DFT results

Ru₇Al₂ (space group P-3m1), fixed Fe₇Al₂ cell by OFR2 -> net magnetic moment 0.13 μB/atom
CaSiTeO₆ (space group P-6c2), ε_[0001] = +4.5%, uniaxial by r2SCAN+D3(BJ)-ATM -> computed smallest direct gap 4.493 eV
SrCa3O4 (space group Pm-3m), +3% biaxial strain in the (001) plane, other dimensions held by DFT-r2SCAN (remark: without LO-TO splitting) -> highest zone-center phonon frequency 402 cm-1
Ba2Mg2AlGa5 (space group C222) by DFT-HSE06 -> computed band gap 0.00 eV
WSn₂S₂Se₄ (space group P3m1) by r2SCAN+rVV10 -> bulk modulus 38 GPa
ordered Hg₀.₅Zn₀.₅Se (space group I-42d) by PET-OMAD-S (machine-learned potential) -> elastic constant C44 29.35 GPa, highest zone-centre vibration of the computed cell 217.6 cm⁻¹, Poisson's ratio (Hill average) 0.337, longitudinal speed of sound in a polycrystal 3.470 km/s, transverse speed of sound in a polycrystal 1.722 km/s, elastic Debye temperature 196.0 K
ordered Mg₀.₅Hg₀.₅BeTe₂ (space group P3m1) by PET-MAD-S 1.6 (machine-learned potential) (remark: without LO-TO splitting) -> highest zone-center phonon frequency 476 cm-1
InPS₂Se₂ (space group C2) by PET-OMat-S+D3(BJ) (machine-learned potential) -> volume 25.4 Å³/atom
MgHfO3 (space group C2/m) by DFT-r2SCAN -> mean distance from the Mg site to its 6 nearest neighbours 2.207 Å
CaZnGa₂Al (space group I-4m2), +3% (001) biaxial strain by DFT-r2SCAN -> strain normal to the (001) plane -1.305 %
Ru₂PtPd (space group P4/mmm), fixed Fe₂PtPd cell by DFT-HSE06 -> lowest optical phonon at the zone centre (negative if imaginary) 91.50 cm⁻¹
Zn2SSe (space group R3m), +2% biaxial strain in the (0001) plane by DFT-r2SCAN -> strain normal to the (0001) plane -1.211 %
Sr2LuWO6 (space group C2/m), +4.5% shear strain between [100] and [010] by DFT-HSE06 -> density of states within about 0.2 eV of the Fermi level 0.313 states/eV per atom, energy relative to the unstrained cell 3.371 meV/atom, shear stress 1.918 GPa
Nb8Hf (space group I4/mmm) by SCAN+rVV10 -> density of states within about 0.2 eV of the Fermi level 1.430 states/eV per atom
WSTe (space group R3m), +1% (0001) biaxial strain by rev-vdW-DF2 -> computed smallest direct gap 1.358 eV
LiRh₂NiC (space group P4/mmm) by MS1 -> formation energy 0.02 eV/atom